Simulation summary

Q: What does r2SCAN+rVV10 give for SrNdCuS<sub>3</sub> (space group Pnma)?
A: The shear modulus G is 34 GPa and the E-modulus is 85 GPa.

Q: What does r2SCAN+rVV10 give for Y<sub>2</sub>Cu<sub>2</sub>Ag (space group Cmmm)?
A: The shear modulus G is 23 GPa and the E-modulus is 63 GPa.